First-principles data

non-crystalline InGaZnO4, O atom (neighbours Ga at 1.89 Å (which has 5 O), Zn at 2.11 Å (4 O), In at 2.18 Å (6 O), In at 2.20 Å (6 O)), defect-free, melt-quenched sample 4, broadened by 1 eV, energy scale aligned to the experimental peak of ZnO
functional: LAK with a full core hole on r2SCAN geometries
remark: such values missed their lab check; a learned potential made the glass
O K-edge XANES onset energy at σ = 0.25 Mb: 531.83 eV
center of gravity of the O K-edge absorption from 528 to 548 eV: 538.70 eV
photon energy of the 1st of 2 absorption maxima at the oxygen K edge: 534.0 eV
E_peak (O K-edge XAS, 2nd of 2 peaks): 539.1 eV